First-principles data

When a Zn atom (neighbours O at 1.89, 1.93 and 1.94 Å; nearest metal Zn at 2.92 Å; 1.82 Å from the defect) at an O vacancy (charge +1; the missing O was bonded to 1 In, 1 Ga and 2 Zn; nearest metals Zn at 1.8 Å, In at 2.0 Å, Zn at 2.3 Å, Ga at 2.5 Å and Zn at 3.2 Å) in amorphous mixed oxide of indium, gallium and zinc in the atomic proportions 1:1:2 is calculated with HSE06 on r2SCAN geometries (remark: not checked against measurements; a learned potential made the glass; it may ionize in a larger cell; the isotropic part lacks core polarization; this form is never the stable one in HSE06), the Fermi contact term a_iso for ⁶⁷Zn is 149 MHz, the smallest-magnitude principal value of the ⁶⁷Zn hyperfine tensor is 142 MHz, the ⁶⁷Zn hyperfine tensor eigenvalue of second-largest magnitude is 143 MHz and the ⁶⁷Zn hyperfine coupling A_zz (largest-magnitude principal value) is 163 MHz.
When a Zn atom (neighbours O at 1.96, 2.04, 2.13, 2.19 and 2.29 Å; nearest metal Zn at 2.77 Å; 4.29 Å from the defect) at interstitial H (charge 0; as H on metal; nearest metals Zn at 1.7 Å, Ga at 2.8 Å, Ga at 2.8 Å, Zn at 3.0 Å and Zn at 3.1 Å) in amorphous mixed oxide of indium, gallium and zinc in the atomic proportions 1:3:2 is calculated with LAK on r2SCAN geometries (remark: a learned potential made the glass; the structure isn't a minimum in HSE06; the isotropic part lacks core polarization; this form is never the stable one in HSE06), the Fermi contact term a_iso for ⁶⁷Zn is -1.7 MHz, the smallest-magnitude principal value of the ⁶⁷Zn hyperfine tensor is 0.8 MHz, the ⁶⁷Zn hyperfine tensor eigenvalue of second-largest magnitude is -2.5 MHz and the ⁶⁷Zn hyperfine coupling A_zz (largest-magnitude principal value) is -3.4 MHz.
When the metal with the most spin at an O vacancy (charge +1) in amorphous mixed oxide of indium, gallium and zinc in the atomic proportions 1:3:6 is calculated with HSE06 on r2SCAN geometries (remark: not checked against measurements; a learned potential made the glass; the isotropic part lacks core polarization; such forms are almost never the stable ones; some sites may ionize in a larger cell), the isotropic ⁶⁷Zn hyperfine coupling (mean over 10 sites where that is Zn) is 326 MHz, the isotropic ⁶⁷Zn hyperfine coupling (lowest of 10 sites where that is Zn) is 174 MHz, the isotropic ⁶⁷Zn hyperfine coupling (highest of 10 sites where that is Zn) is 509 MHz and the scatter (1σ) of the isotropic ⁶⁷Zn hyperfine coupling (over 10 sites where that is Zn) is 116 MHz.
When the metal with the most spin at interstitial H (charge 0; with a neutral H atom or a hole on O) in amorphous In-Zn mixed oxide with a molar In-to-Zn ratio of 2:1 is calculated with HSE06 on r2SCAN geometries (remark: a learned potential made the glass; the isotropic part lacks core polarization; such forms are almost never the stable ones; most sites ionize in HSE06), the isotropic ⁶⁷Zn hyperfine coupling (mean over 4 sites where that is Zn) is -50.0 MHz, the isotropic ⁶⁷Zn hyperfine coupling (lowest of 4 sites where that is Zn) is -82.0 MHz, the isotropic ⁶⁷Zn hyperfine coupling (highest of 4 sites where that is Zn) is -24.0 MHz and the scatter (1σ) of the isotropic ⁶⁷Zn hyperfine coupling (over 4 sites where that is Zn) is 27 MHz.
We ran r2SCAN on a Zn atom (neighbours O at 1.90, 1.93, 1.96 and 2.07 Å; nearest metal Zn at 3.05 Å; 3.33 Å from the defect) at interstitial H (charge 0; as H on metal; nearest metals Zn at 1.8 Å, Zn at 1.8 Å, Ga at 3.1 Å, In at 3.1 Å and Zn at 3.2 Å) in amorphous mixed oxide of indium, gallium and zinc in the atomic proportions 1:1:4 (remark: a learned potential made the glass; the structure isn't a minimum in HSE06; the isotropic part lacks core polarization; this form is never the stable one in HSE06) and found that its Fermi contact term a_iso for ⁶⁷Zn is -4.7 MHz, its smallest-magnitude principal value of the ⁶⁷Zn hyperfine tensor is -4.0 MHz, its ⁶⁷Zn hyperfine tensor eigenvalue of second-largest magnitude is -4.8 MHz and its ⁶⁷Zn hyperfine coupling A_zz (largest-magnitude principal value) is -5.4 MHz.
When a Zn atom (neighbours O at 1.99, 2.04, 2.04, 2.10 and 2.25 Å; nearest metal Zn at 2.83 Å; 3.84 Å from the defect) at an O vacancy (charge +1; the missing O was bonded to 1 In, 1 Ga and 2 Zn; nearest metals Zn at 1.6 Å, Ga at 1.9 Å, Zn at 2.3 Å, In at 3.0 Å and Ga at 3.2 Å) in amorphous InGaZnO4 is calculated with r2SCAN (remark: not checked against measurements; a learned potential made the glass; the structure isn't a minimum in HSE06; the isotropic part lacks core polarization; this form is never the stable one in HSE06), the Fermi contact term a_iso for ⁶⁷Zn is 14.0 MHz, the smallest-magnitude principal value of the ⁶⁷Zn hyperfine tensor is 13.5 MHz, the ⁶⁷Zn hyperfine tensor eigenvalue of second-largest magnitude is 13.8 MHz and the ⁶⁷Zn hyperfine coupling A_zz (largest-magnitude principal value) is 14.8 MHz.
We ran HSE06 on r2SCAN geometries on a Zn atom (neighbours O at 1.93, 1.93, 2.02 and 2.06 Å; nearest metal Ga at 2.85 Å; 5.6 Å from the defect) at an O vacancy (charge +1; the missing O was bonded to 1 Ga and 3 Zn; nearest metals Ga at 1.6 Å, Zn at 2.3 Å, Zn at 2.4 Å, Zn at 2.5 Å and Ga at 3.5 Å) in amorphous Ga-Zn mixed oxide with a molar Ga-to-Zn ratio of 1:2 (remark: not checked against measurements; a learned potential made the glass; the isotropic part lacks core polarization; this form is never the stable one in HSE06) and found that its Fermi contact term a_iso for ⁶⁷Zn is 7.6 MHz, its smallest-magnitude principal value of the ⁶⁷Zn hyperfine tensor is 7.1 MHz, its ⁶⁷Zn hyperfine tensor eigenvalue of second-largest magnitude is 7.2 MHz and its ⁶⁷Zn hyperfine coupling A_zz (largest-magnitude principal value) is 8.4 MHz.
We ran HSE06 on r2SCAN geometries on a Zn atom (neighbours O at 1.93, 1.95, 1.99 and 2.01 Å; nearest metal Zn at 2.86 Å; 4.47 Å from the defect) at an O vacancy holding two H (charge +1; as two H on metals; the missing O was bonded to 2 Ga and 1 Zn; nearest metals Zn at 1.8 Å, Ga at 1.9 Å, Ga at 2.2 Å, Ga at 3.0 Å and Ga at 3.3 Å) in amorphous Ga-Zn mixed oxide with a molar Ga-to-Zn ratio of 2:1 (remark: a learned potential made the glass; the structure isn't a minimum in HSE06; the isotropic part lacks core polarization; this form is never the stable one in HSE06) and found that its Fermi contact term a_iso for ⁶⁷Zn is -3.6 MHz, its smallest-magnitude principal value of the ⁶⁷Zn hyperfine tensor is -1.5 MHz, its ⁶⁷Zn hyperfine tensor eigenvalue of second-largest magnitude is -4.1 MHz and its ⁶⁷Zn hyperfine coupling A_zz (largest-magnitude principal value) is -5.0 MHz.
We ran r2SCAN on a Zn atom (neighbours O at 1.89, 1.93, 1.95 and 1.95 Å; nearest metal Zn at 2.73 Å; 4.03 Å from the defect) at interstitial H (charge 0; as H on metal; nearest metals Zn at 1.7 Å, Zn at 2.0 Å, Zn at 2.2 Å, Zn at 2.7 Å and Zn at 2.8 Å) in amorphous In-Zn mixed oxide with a molar In-to-Zn ratio of 1:3 (remark: a learned potential made the glass; the structure isn't a minimum in HSE06; the isotropic part lacks core polarization; this form is never the stable one in HSE06) and found that its Fermi contact term a_iso for ⁶⁷Zn is 3.3 MHz, its smallest-magnitude principal value of the ⁶⁷Zn hyperfine tensor is 1.2 MHz, its ⁶⁷Zn hyperfine tensor eigenvalue of second-largest magnitude is 2.3 MHz and its ⁶⁷Zn hyperfine coupling A_zz (largest-magnitude principal value) is 6.4 MHz.
We ran HSE06 on r2SCAN geometries on a Zn atom (neighbours O at 1.90, 1.95 and 2.00 Å; nearest metal Zn at 2.85 Å; 2.21 Å from the defect) at an O vacancy (charge +1; the missing O was bonded to 2 Ga and 1 Zn; nearest metals Ga at 1.6 Å, Ga at 1.9 Å, Zn at 2.2 Å, Zn at 3.0 Å and Zn at 3.4 Å) in amorphous Ga-Zn mixed oxide with a molar Ga-to-Zn ratio of 1:5 (remark: not checked against measurements; a learned potential made the glass; the structure isn't a minimum in HSE06; the isotropic part lacks core polarization; this form is never the stable one in HSE06) and found that its Fermi contact term a_iso for ⁶⁷Zn is -2.7 MHz, its smallest-magnitude principal value of the ⁶⁷Zn hyperfine tensor is 1.0 MHz, its ⁶⁷Zn hyperfine tensor eigenvalue of second-largest magnitude is -4.3 MHz and its ⁶⁷Zn hyperfine coupling A_zz (largest-magnitude principal value) is -4.8 MHz.
When a Zn atom (neighbours O at 1.92, 1.94, 2.06 and 2.09 Å; H at 1.94 Å; nearest metal Zn at 2.71 Å; 1.94 Å from the defect) at interstitial H (charge 0; as H on metal; nearest metals Zn at 1.8 Å, Zn at 1.8 Å, Zn at 1.9 Å, Zn at 2.8 Å and In at 3.2 Å) in amorphous In-Zn mixed oxide with a molar In-to-Zn ratio of 1:2 is calculated with LAK on r2SCAN geometries (remark: a learned potential made the glass; the isotropic part lacks core polarization; this form is never the stable one in HSE06), the Fermi contact term a_iso for ⁶⁷Zn is -15.2 MHz, the smallest-magnitude principal value of the ⁶⁷Zn hyperfine tensor is -8.5 MHz, the ⁶⁷Zn hyperfine tensor eigenvalue of second-largest magnitude is -17.2 MHz and the ⁶⁷Zn hyperfine coupling A_zz (largest-magnitude principal value) is -19.8 MHz.
When a Zn atom (neighbours O at 1.94, 1.96, 2.01 and 2.03 Å; H at 1.80 Å; nearest metal Zn at 2.85 Å; 1.8 Å from the defect) at interstitial H (charge 0; as H on metal; nearest metals Zn at 1.8 Å, Zn at 1.8 Å, In at 2.1 Å, Zn at 2.9 Å and In at 3.5 Å) in amorphous In-Ga-Zn oxide (In:Ga:Zn = 5:1:6) is calculated with r2SCAN (remark: a learned potential made the glass; the structure isn't a minimum in HSE06; the isotropic part lacks core polarization; this form is never the stable one in HSE06), the Fermi contact term a_iso for ⁶⁷Zn is -41.3 MHz, the smallest-magnitude principal value of the ⁶⁷Zn hyperfine tensor is -30.3 MHz, the ⁶⁷Zn hyperfine tensor eigenvalue of second-largest magnitude is -38.9 MHz and the ⁶⁷Zn hyperfine coupling A_zz (largest-magnitude principal value) is -54.6 MHz.
When a Zn atom (neighbours O at 1.89, 1.95, 2.05 and 2.13 Å; nearest metal Ga at 2.75 Å; 2.56 Å from the defect) at interstitial H (charge 0; as H on metal; nearest metals Zn at 1.8 Å, Zn at 1.9 Å, Zn at 2.6 Å, Ga at 2.6 Å and Zn at 3.0 Å) in amorphous In-Ga-Zn oxide (In:Ga:Zn = 2:1:3) is calculated with HSE06 on r2SCAN geometries (remark: a learned potential made the glass; the structure isn't a minimum in HSE06; the isotropic part lacks core polarization; this form is never the stable one in HSE06), the Fermi contact term a_iso for ⁶⁷Zn is -8.1 MHz, the smallest-magnitude principal value of the ⁶⁷Zn hyperfine tensor is -8.1 MHz, the ⁶⁷Zn hyperfine tensor eigenvalue of second-largest magnitude is -8.1 MHz and the ⁶⁷Zn hyperfine coupling A_zz (largest-magnitude principal value) is -8.2 MHz.
We ran LAK on r2SCAN geometries on a Zn atom (neighbours O at 1.93, 1.93, 1.94 and 2.05 Å; H at 1.69 Å; nearest metal Zn at 2.74 Å; 1.69 Å from the defect) at interstitial H (charge 0; as H on metal; nearest metals Zn at 1.7 Å, In at 2.1 Å, Zn at 2.6 Å, In at 2.8 Å and In at 3.0 Å) in amorphous mixed oxide of indium, gallium and zinc in the atomic proportions 2:1:1 (remark: a learned potential made the glass; the structure isn't a minimum in HSE06; the isotropic part lacks core polarization; this form is never the stable one in HSE06) and found that its Fermi contact term a_iso for ⁶⁷Zn is -42.5 MHz, its smallest-magnitude principal value of the ⁶⁷Zn hyperfine tensor is -23.8 MHz, its ⁶⁷Zn hyperfine tensor eigenvalue of second-largest magnitude is -37.7 MHz and its ⁶⁷Zn hyperfine coupling A_zz (largest-magnitude principal value) is -66.2 MHz.
When a Zn atom (neighbours O at 1.94, 1.97, 2.00 and 2.45 Å; H at 1.66 Å; nearest metal Zn at 2.68 Å; 1.66 Å from the defect) at interstitial H (charge 0; as H on metal; nearest metals Zn at 1.7 Å, In at 2.2 Å, Zn at 2.3 Å, In at 2.6 Å and Zn at 2.9 Å) in amorphous In-Zn mixed oxide with a molar In-to-Zn ratio of 1:1 is calculated with r2SCAN (remark: a learned potential made the glass; the structure isn't a minimum in HSE06; the isotropic part lacks core polarization; this form is never the stable one in HSE06), the Fermi contact term a_iso for ⁶⁷Zn is -30.6 MHz, the smallest-magnitude principal value of the ⁶⁷Zn hyperfine tensor is -12.9 MHz, the ⁶⁷Zn hyperfine tensor eigenvalue of second-largest magnitude is -29.7 MHz and the ⁶⁷Zn hyperfine coupling A_zz (largest-magnitude principal value) is -49.3 MHz.
We ran HSE06 on r2SCAN geometries on a Zn atom (neighbours O at 1.91, 2.00 and 2.03 Å; nearest metal Zn at 2.79 Å; 2.1 Å from the defect) at an O vacancy (charge +1; the missing O was bonded to 4 Zn; nearest metals Zn at 1.8 Å, Zn at 2.1 Å, Zn at 2.3 Å, Zn at 2.6 Å and Zn at 3.6 Å) in amorphous In-Zn mixed oxide with a molar In-to-Zn ratio of 1:5 (remark: not checked against measurements; a learned potential made the glass; it may ionize in a larger cell; the isotropic part lacks core polarization; this form is never the stable one in HSE06) and found that its Fermi contact term a_iso for ⁶⁷Zn is 31.2 MHz, its smallest-magnitude principal value of the ⁶⁷Zn hyperfine tensor is 24.8 MHz, its ⁶⁷Zn hyperfine tensor eigenvalue of second-largest magnitude is 30.1 MHz and its ⁶⁷Zn hyperfine coupling A_zz (largest-magnitude principal value) is 38.9 MHz.
When a Zn atom (neighbours O at 1.91, 1.96, 2.06 and 2.07 Å; nearest metal Zn at 2.64 Å; 4.39 Å from the defect) at an O vacancy holding one H (charge 0; as H on metal; the missing O was bonded to 2 Ga and 2 Zn; nearest metals Ga at 1.6 Å, Ga at 1.7 Å, Zn at 2.1 Å, Zn at 2.4 Å and Zn at 2.9 Å) in amorphous Ga-Zn mixed oxide with a molar Ga-to-Zn ratio of 1:1 is calculated with LAK on r2SCAN geometries (remark: not checked against measurements; a learned potential made the glass; the isotropic part lacks core polarization; this form is never the stable one in HSE06), the Fermi contact term a_iso for ⁶⁷Zn is 27.1 MHz, the smallest-magnitude principal value of the ⁶⁷Zn hyperfine tensor is 26.3 MHz, the ⁶⁷Zn hyperfine tensor eigenvalue of second-largest magnitude is 26.3 MHz and the ⁶⁷Zn hyperfine coupling A_zz (largest-magnitude principal value) is 28.7 MHz.
When a Zn atom (neighbours O at 1.95, 1.95, 1.96 and 1.97 Å; H at 1.94 Å; nearest metal Ga at 3.07 Å; 1.94 Å from the defect) at interstitial H (charge 0; as H on metal; nearest metals Zn at 1.9 Å, Ga at 2.7 Å, Ga at 3.0 Å, Ga at 3.2 Å and Zn at 3.4 Å) in amorphous mixed oxide of indium, gallium and zinc in the atomic proportions 1:2:1 is calculated with r2SCAN (remark: a learned potential made the glass; the structure isn't a minimum in HSE06; the isotropic part lacks core polarization; this form is never the stable one in HSE06), the Fermi contact term a_iso for ⁶⁷Zn is -40.6 MHz, the smallest-magnitude principal value of the ⁶⁷Zn hyperfine tensor is -30.4 MHz, the ⁶⁷Zn hyperfine tensor eigenvalue of second-largest magnitude is -42.2 MHz and the ⁶⁷Zn hyperfine coupling A_zz (largest-magnitude principal value) is -49.4 MHz.
When a Zn atom (neighbours O at 1.93, 1.94 and 2.12 Å; nearest metal In at 2.98 Å; 1.89 Å from the defect) at an O vacancy (charge +1; the missing O was bonded to 2 In, 1 Ga and 1 Zn; nearest metals Ga at 1.8 Å, Zn at 1.9 Å, In at 2.7 Å, In at 2.8 Å and Zn at 3.3 Å) in amorphous In-Ga-Zn oxide (In:Ga:Zn = 2:1:2) is calculated with r2SCAN (remark: not checked against measurements; a learned potential made the glass; the isotropic part lacks core polarization; this form is never the stable one in HSE06), the Fermi contact term a_iso for ⁶⁷Zn is 223 MHz, the smallest-magnitude principal value of the ⁶⁷Zn hyperfine tensor is 214 MHz, the ⁶⁷Zn hyperfine tensor eigenvalue of second-largest magnitude is 215 MHz and the ⁶⁷Zn hyperfine coupling A_zz (largest-magnitude principal value) is 238 MHz.
When a Zn atom (neighbours O at 1.90, 1.97, 2.04 and 2.15 Å; H at 1.72 Å; nearest metal Zn at 2.76 Å; 1.72 Å from the defect) at interstitial H (charge 0; as H on metal; nearest metals Zn at 1.7 Å, In at 2.4 Å, Zn at 3.0 Å, In at 3.2 Å and Zn at 3.2 Å) in amorphous In-Ga-Zn oxide (In:Ga:Zn = 4:2:3) is calculated with r2SCAN (remark: a learned potential made the glass; the structure isn't a minimum in HSE06; the isotropic part lacks core polarization; this form is never the stable one in HSE06), the Fermi contact term a_iso for ⁶⁷Zn is -83.0 MHz, the smallest-magnitude principal value of the ⁶⁷Zn hyperfine tensor is -64.0 MHz, the ⁶⁷Zn hyperfine tensor eigenvalue of second-largest magnitude is -80.0 MHz and the ⁶⁷Zn hyperfine coupling A_zz (largest-magnitude principal value) is -105 MHz.
We ran r2SCAN on a Zn atom (neighbours O at 2.01, 2.03, 2.06 and 2.07 Å; H at 1.92 Å; nearest metal In at 3.19 Å; 1.92 Å from the defect) at an O vacancy holding one H (charge 0; as H on metal; the missing O was bonded to 1 In, 1 Ga and 1 Zn; nearest metals In at 1.9 Å, Zn at 2.1 Å, Ga at 2.3 Å, In at 3.3 Å and In at 3.4 Å) in amorphous mixed oxide of indium, gallium and zinc in the atomic proportions 2:3:1 (remark: not checked against measurements; a learned potential made the glass; it may ionize in a larger cell; the isotropic part lacks core polarization; this form is never the stable one in HSE06) and found that its Fermi contact term a_iso for ⁶⁷Zn is 22.9 MHz, its smallest-magnitude principal value of the ⁶⁷Zn hyperfine tensor is 20.0 MHz, its ⁶⁷Zn hyperfine tensor eigenvalue of second-largest magnitude is 21.6 MHz and its ⁶⁷Zn hyperfine coupling A_zz (largest-magnitude principal value) is 27.2 MHz.
We ran r2SCAN on a Zn atom (neighbours O at 1.87, 1.93 and 2.01 Å; nearest metal Zn at 3.00 Å; 2.25 Å from the defect) at an O vacancy (charge +1; the missing O was bonded to 1 In, 1 Ga and 2 Zn; nearest metals Ga at 2.0 Å, Zn at 2.1 Å, Zn at 2.3 Å, In at 2.6 Å and Ga at 3.3 Å) in amorphous mixed oxide of indium, gallium and zinc in the atomic proportions 3:1:2 (remark: not checked against measurements; a learned potential made the glass; the isotropic part lacks core polarization; this form is never the stable one in HSE06) and found that its Fermi contact term a_iso for ⁶⁷Zn is 27.5 MHz, its smallest-magnitude principal value of the ⁶⁷Zn hyperfine tensor is 21.9 MHz, its ⁶⁷Zn hyperfine tensor eigenvalue of second-largest magnitude is 24.1 MHz and its ⁶⁷Zn hyperfine coupling A_zz (largest-magnitude principal value) is 36.4 MHz.
We ran LAK on r2SCAN geometries on a Zn atom (neighbours O at 2.03, 2.04, 2.11, 2.20 and 2.35 Å; H at 1.77 Å; nearest metal Zn at 2.84 Å; 1.77 Å from the defect) at an O vacancy holding one H (charge 0; as H on metal; the missing O was bonded to 1 In, 2 Ga and 1 Zn; nearest metals In at 1.8 Å, Ga at 2.0 Å, Zn at 2.2 Å, Ga at 2.5 Å and Ga at 3.5 Å) in amorphous mixed oxide of indium, gallium and zinc in the atomic proportions 3:2:1 (remark: not checked against measurements; a learned potential made the glass; it may ionize in a larger cell; the isotropic part lacks core polarization; this form is never the stable one in HSE06) and found that its Fermi contact term a_iso for ⁶⁷Zn is 78.7 MHz, its smallest-magnitude principal value of the ⁶⁷Zn hyperfine tensor is 72.0 MHz, its ⁶⁷Zn hyperfine tensor eigenvalue of second-largest magnitude is 73.5 MHz and its ⁶⁷Zn hyperfine coupling A_zz (largest-magnitude principal value) is 90.8 MHz.